Computed values

1. WSSe, point defect Bi_S in a sheet, site fraction 1/12: DFT (PBE) lattice constant a 3.260 Å, height between the outermost atoms 3.932 Å, mean distance from the doped site to its 3 nearest neighbours 2.903 Å, change in area per atom 0.443 %
2. (100)-oriented PdNiGeSi surface in Pmn2₁, film thickness 5.0 Å: r2SCAN meta-GGA density of states within about 0.2 eV of the Fermi level 0.365 states/eV per atom
3. CdHgBeZnS₄ in Cm: PET-OMat-S+D3(BJ) (machine-learned potential) shear modulus (Hill average) 22.47 GPa, Young's modulus (Hill average) 60.62 GPa, highest zone-centre vibration of the computed cell 576.5 cm⁻¹, energy of mixing from CdHgZn2S4 and CdHgBe2S4 in the P3m1 structure -3.022 meV/atom, Poisson's ratio (Hill average) 0.349, longitudinal speed of sound in a polycrystal 4.327 km/s
4. SnGePI in Pmn2₁: HSE06@PBE calculated band gap 1.3 eV
5. (100)-oriented LiMnAs surface in P4/nmm, film thickness 3.8 Å: MACE-MPA-0 (machine-learned potential) (remark: not the ground state) surface energy 0.7 J/m²
6. InAlPAs in P3m1, neutral point defect V_P, cell size N_atoms = 36: DFT (PBE) calculated widest gap near the Fermi level 0.240 eV, calculated gap between filled and empty levels 0.000 eV
7. Sb₂SeTe₂ in R3m, free-standing 2D crystal, 2-layer slab: PBE+D3(BJ) cleavage energy 0.5 J/m²
8. LaB₆ in Pm3̄m, point defect Hf_La, site fraction 1/4: SCAN density of states within about 0.4 eV of the Fermi level 0.131 states/eV per atom